DFT results

Q: What does r2SCAN+U give for MnTiO4 in P-421m?
A: The E_form is -2.5 eV per atom.